First-principles data

crystal & space group & system & method & remark & result \\
\hline
Heusler Co2MnGa & No. 225 & magnesium at the cobalt position, 1 of 16 replaced & SOGGA & - & average DOS within approximately ±0.4 eV of the Fermi level 0.741 states/eV per atom; spin polarization around the Fermi energy 40.43 %; total magnetization of the cell 33.34 μB; largest local magnetic moment (spin contribution) 2.813 μB \\
AlPO4 & Cmcm & As substituting for P, 1 in 8 & r²SCAN & doubtful & energy of substitution 4.2 eV \\
BaAgSb & No. 187 & tin at the antimony position (site 2 of 2), 1 of 12 replaced & PBEsol & - & energy of substitution 0.8 eV \\
Sc4CP2 & No. 55 & - & MACE-MPA-0 (machine-learned potential) & without LO-TO splitting & ω_max(Γ) 534 cm⁻¹ \\
HfMo2O8 & No. 164 & ultrathin sheet, N = 2 layers & LDA & - & E_vac − E_VBM 9.1 eV \\
CuZnBi & - & ultrathin sheet & r²SCAN & - & lattice constant a 3.227 Å; cell parameter along the b axis 3.898 Å; vertical height h between the lowest and highest atoms 6.404 Å \\
Hf3ZrMo2Ge4 & No. 38 & - & PBEsol & - & average DOS within approximately ±0.4 eV of the Fermi level 0.353 states/eV per atom; energy of mixing ΔE_mix (reference states: Hf2MoGe2 and Zr2MoGe2, both in space group P4/mbm) -0.397 meV per atom \\
NbCoCuIn(110) & No. 216 & film thickness 10.8 Å & r²SCAN & - & mean nearest-neighbour (NN) spacing 2.553 Å; film thickness (nucleus to nucleus) 9.091 Å; minimum interatomic distance 2.443 Å \\
Y3ScIn4(110) & No. 123 & film thickness 10.3 Å & r²SCAN & - & mean nearest-neighbour (NN) spacing 3.176 Å; film thickness (nucleus to nucleus) 8.024 Å; minimum interatomic distance 3.040 Å \\
La2Pt4AlSi3 & No. 21 & - & HISS & - & average DOS within approximately ±0.4 eV of the Fermi level 0.411 states/eV per atom \\
CdZn3S2Te2(11-20) & No. 156 & film thickness 6.2 Å & r2SCAN+SOC & - & CBM depth below vacuum 3.5 eV \\
Ba2LaRuO6 & No. 2 & selenium at the oxygen position (site 3 of 3), 1 of 24 replaced & PBEsol & not the ground state; doubtful & calculated largest energy gap near the Fermi level 0.306 eV \\